{"compound": "AlIn2KCl6", "space_group": "P-3m1, trigonal", "method": "hybrid DFT (HSE06)", "calculated band gap [eV]": 4.52}